Calculated properties

Al$_2$GaInO$_6$ (space group R3) was studied in PBE, where its mass density equals 5.549 g/cc, its avg. NN distance r$_{NN}$ equals 1.926 angstrom, its a-axis lattice constant equals 5.069 angstrom, its c lattice constant equals 13.49 angstrom, its average distance between Ga and its 6 nearest neighbours equals 2.038 angstrom and its average distance between In and its 6 nearest neighbours equals 2.201 angstrom.
Within PBEsol, Bi$_4$Pt$_4$ScY$_3$ (space group P$\bar{4}$3m) is found to have a mass density of 11.13 g/cc, an avg. NN distance r$_{NN}$ of 2.836 angstrom, an a-axis lattice constant of 6.601 angstrom, an average distance between Y and its 4 nearest neighbours of 2.882 angstrom and an average distance between Sc and its 4 nearest neighbours of 2.789 angstrom.
Within PBEsol, ScV2Ni2N5 (space group Cmmm) is found to have a mass density of 4.055 g/cc, an avg. NN distance r$_{NN}$ of 1.783 angstrom, an a-axis lattice constant of 8.752 angstrom, a cell length b of 9.393 angstrom, a c lattice constant of 3.330 angstrom and an average distance between V and its 3 nearest neighbours of 1.806 angstrom.
Within PBE, Bi$_3$Li$_2$NaS$_6$ (space group C2/m) is found to have a mass density of 5.214 g/cc, an avg. NN distance r$_{NN}$ of 2.776 angstrom, an a-axis lattice constant of 6.965 angstrom, a cell length b of 12.04 angstrom, a c lattice constant of 6.907 angstrom and a conventional unit-cell parameter β of 109.7 degrees.
AlInSc2O6 (space group Cm) was studied in PBEsol, where its mass density equals 4.906 g/cc, its avg. NN distance r$_{NN}$ equals 1.983 angstrom, its a-axis lattice constant equals 12.04 angstrom, its cell length b equals 3.110 angstrom, its c lattice constant equals 6.384 angstrom and its conventional unit-cell parameter β equals 111.8 degrees.
RbKBa6 (space group P-6m2) was studied in PBEsol, where its mass density equals 3.129 g/cc, its avg. NN distance r$_{NN}$ equals 4.365 angstrom, its a-axis lattice constant equals 8.892 angstrom, its c lattice constant equals 7.353 angstrom, its average distance between K and its 12 nearest neighbours equals 4.482 angstrom and its average distance between Rb and its 12 nearest neighbours equals 4.485 angstrom.
Within rev-vdW-DF2, MoW$_3$S$_5$Te$_3$ (space group Pm) is found to have a mass density of 7.799 g/cc, an avg. NN distance r$_{NN}$ of 2.489 angstrom, an a-axis lattice constant of 5.659 angstrom, a cell length b of 3.301 angstrom, a c lattice constant of 13.58 angstrom and a conventional unit-cell parameter β of 92.44 degrees.
In$_4$Ga$_3$BAl$_2$Sb$_{10}$ (space group C2) was studied in r2SCAN, where its mass density equals 5.372 g/cc, its avg. NN distance r$_{NN}$ equals 2.621 angstrom, its a-axis lattice constant equals 6.220 angstrom, its cell length b equals 31.20 angstrom, its c lattice constant equals 6.216 angstrom and its conventional unit-cell parameter β equals 90.00 degrees.
Ti$_2$Hf$_3$SiC$_6$ (space group P31m) was studied in LDA, where its mass density equals 7.929 g/cc, its avg. NN distance r$_{NN}$ equals 2.034 angstrom, its a-axis lattice constant equals 6.279 angstrom, its c lattice constant equals 4.486 angstrom, its average distance between Si and its 4 nearest neighbours equals 1.968 angstrom and its average distance between Ti and its 4 nearest neighbours equals 2.136 angstrom.
niobium monoboride (NbB) (space group I4/mmm) was studied in LDA, where its mass density equals 7.312 g/cc, its avg. NN distance r$_{NN}$ equals 2.275 angstrom and its average distance between Nb and its 6 nearest neighbours equals 2.275 angstrom. As measured, NbB (Cmcm) has a density of 7.5 g/cm³ (theoretical (X-ray) density).
Within PBEsol, Zn$_2$Cd$_4$Te$_5$S (space group P1) is found to have a mass density of 5.743 g/cc, an avg. NN distance r$_{NN}$ of 2.593 angstrom, an a-axis lattice constant of 6.212 angstrom, a cell length b of 7.563 angstrom, a c lattice constant of 8.839 angstrom and an average distance between Te and its 4 nearest neighbours of 2.751 angstrom.
AlGa$_2$PAs$_2$ (space group Imm2) was studied in PBEsol, where its mass density equals 4.397 g/cc, its avg. NN distance r$_{NN}$ equals 2.393 angstrom and its average distance between Ga and its 4 nearest neighbours equals 2.424 angstrom.
CaSrAsH (space group Pmmm) was studied in PBEsol, where its mass density equals 3.594 g/cc, its avg. NN distance r$_{NN}$ equals 2.602 angstrom, its average distance between Sr and its 2 nearest neighbours equals 2.409 angstrom and its average distance between Ca and its 2 nearest neighbours equals 2.476 angstrom.
Sn$_3$GeSi$_4$C$_8$ (space group R3m) was studied in PBEsol, where its mass density equals 5.259 g/cc, its avg. NN distance r$_{NN}$ equals 1.938 angstrom, its a-axis lattice constant equals 6.568 angstrom, its c lattice constant equals 16.16 angstrom, its average distance between Sn and its 4 nearest neighbours equals 2.109 angstrom and its average distance between Ge and its 4 nearest neighbours equals 1.999 angstrom.
Within PBEsol, LiNaO (space group Pnma) is found to have a mass density of 2.563 g/cc, an avg. NN distance r$_{NN}$ of 2.119 angstrom, an a-axis lattice constant of 5.726 angstrom, a cell length b of 3.348 angstrom, a c lattice constant of 6.211 angstrom and an average distance between Na and its 18 nearest neighbours of 2.710 angstrom.
CdZn$_3$Te$_4$ (space group P$\bar{4}$3m) was studied in PBEsol, where its mass density equals 5.773 g/cc, its avg. NN distance r$_{NN}$ equals 2.659 angstrom, its a-axis lattice constant equals 6.176 angstrom, its average distance between Zn and its 4 nearest neighbours equals 2.642 angstrom and its average distance between Cd and its 4 nearest neighbours equals 2.777 angstrom.
Within PBE, Os$_3$BeMn$_4$Ti$_8$ (space group Pm$\bar{3}$m) is found to have a mass density of 8.839 g/cc, an avg. NN distance r$_{NN}$ of 2.613 angstrom, an a-axis lattice constant of 6.056 angstrom, an average distance between Os and its 8 nearest neighbours of 2.628 angstrom and an average distance between Be and its 8 nearest neighbours of 2.604 angstrom.
Within PBE, AlBP2 (space group P-4m2) is found to have a mass density of 2.586 g/cc, an avg. NN distance r$_{NN}$ of 2.126 angstrom, an average distance between B and its 4 nearest neighbours of 2.060 angstrom and an average distance between Al and its 4 nearest neighbours of 2.324 angstrom.
Within PBE, KCuBi2O6 (space group R32) is found to have a mass density of 7.101 g/cc, an avg. NN distance r$_{NN}$ of 2.100 angstrom, an a-axis lattice constant of 5.772 angstrom, a c lattice constant of 14.99 angstrom, an average distance between Cu and its 3 nearest neighbours of 1.985 angstrom and an average distance between K and its 3 nearest neighbours of 2.480 angstrom.
IrCoW$_3$Mo$_3$ (space group R3) was studied in PBE, where its mass density equals 14.84 g/cc, its avg. NN distance r$_{NN}$ equals 2.531 angstrom, its a-axis lattice constant equals 7.015 angstrom, its c lattice constant equals 8.588 angstrom, its average distance between Mo and its 14 nearest neighbours equals 2.883 angstrom and its average distance between W and its 14 nearest neighbours equals 2.882 angstrom.
Within PBEsol, SiGeO$_4$ (space group P6$_3$mc) is found to have a mass density of 2.412 g/cc, an avg. NN distance r$_{NN}$ of 1.628 angstrom, an a-axis lattice constant of 5.434 angstrom, a c lattice constant of 8.868 angstrom, an average distance between Si and its 4 nearest neighbours of 1.611 angstrom and an average distance between Ge and its 4 nearest neighbours of 1.716 angstrom.
Within PBEsol, Cd$_5$MgS$_6$ (space group P31m) is found to have a mass density of 4.414 g/cc, an avg. NN distance r$_{NN}$ of 2.492 angstrom, an a-axis lattice constant of 7.116 angstrom, a c lattice constant of 6.681 angstrom, an average distance between Cd and its 4 nearest neighbours of 2.526 angstrom and an average distance between Mg and its 4 nearest neighbours of 2.448 angstrom.
Within r2SCAN, WMo$_2$O$_9$ (space group Cmmm) is found to have a mass density of 4.829 g/cc, an avg. NN distance r$_{NN}$ of 1.897 angstrom, an a-axis lattice constant of 7.373 angstrom, a cell length b of 12.79 angstrom, a c lattice constant of 3.792 angstrom and an average distance between W and its 6 nearest neighbours of 1.899 angstrom.
NbY$_2$LaO$_7$ (space group Cmcm) was studied in PBEsol, where its mass density equals 5.894 g/cc, its avg. NN distance r$_{NN}$ equals 2.089 angstrom, its a-axis lattice constant equals 10.57 angstrom, its cell length b equals 7.366 angstrom, its c lattice constant equals 7.552 angstrom and its average distance between La and its 4 nearest neighbours equals 2.405 angstrom.
Within PBEsol, MnCs$_2$H$_6$ (space group Fm$\bar{3}$m) is found to have a mass density of 3.158 g/cc, an avg. NN distance r$_{NN}$ of 1.986 angstrom, an a-axis lattice constant of 8.825 angstrom and a mean H NN distance of 1.648 angstrom.
Sn$_2$ZnMg$_3$Ge$_2$N$_8$ (space group P1) was studied in PBE, where its mass density equals 5.023 g/cc, its avg. NN distance r$_{NN}$ equals 1.981 angstrom, its a-axis lattice constant equals 5.385 angstrom, its cell length b equals 5.724 angstrom, its c lattice constant equals 6.789 angstrom and its average distance between Zn and its 4 nearest neighbours equals 2.061 angstrom.
PtCoRuMoSi$_8$ (space group P2/m) was studied in LDA, where its mass density equals 6.492 g/cc, its avg. NN distance r$_{NN}$ equals 2.346 angstrom, its a-axis lattice constant equals 7.278 angstrom, its cell length b equals 3.579 angstrom, its c lattice constant equals 7.403 angstrom and its conventional unit-cell parameter β equals 116.3 degrees.
Within PBEsol, Ga$_6$As$_5$N (space group P31m) is found to have a mass density of 5.497 g/cc, an avg. NN distance r$_{NN}$ of 2.239 angstrom, an a-axis lattice constant of 6.669 angstrom, a c lattice constant of 6.328 angstrom, an average distance between N and its 4 nearest neighbours of 2.000 angstrom and an average distance between As and its 4 nearest neighbours of 2.450 angstrom.
SnC$_2$Si$_5$ (space group Amm2) was studied in PBEsol, where its mass density equals 3.735 g/cc, its avg. NN distance r$_{NN}$ equals 2.058 angstrom, its a-axis lattice constant equals 3.725 angstrom, its cell length b equals 6.371 angstrom, its c lattice constant equals 10.61 angstrom and its average distance between C and its 4 nearest neighbours equals 2.006 angstrom.
SnZr$_2$TiS$_8$ (space group C2/m) was studied in PBEsol, where its mass density equals 3.801 g/cc, its avg. NN distance r$_{NN}$ equals 2.486 angstrom, its a-axis lattice constant equals 12.16 angstrom, its cell length b equals 7.262 angstrom, its c lattice constant equals 7.154 angstrom and its conventional unit-cell parameter β equals 123.1 degrees.
Within r2SCAN, Sn$_6$AgCuAu$_4$ (space group P3m1) is found to have a mass density of 10.39 g/cc, an avg. NN distance r$_{NN}$ of 2.765 angstrom, an a-axis lattice constant of 4.324 angstrom, a c lattice constant of 16.49 angstrom, an average distance between Cu and its 8 nearest neighbours of 2.717 angstrom and an average distance between Ag and its 8 nearest neighbours of 2.852 angstrom.
CaSr (space group Pmma) was studied in PBEsol, where its mass density equals 2.292 g/cc, its avg. NN distance r$_{NN}$ equals 3.969 angstrom, its average distance between Sr and its 12 nearest neighbours equals 4.034 angstrom and its average distance between Ca and its 12 nearest neighbours equals 4.025 angstrom.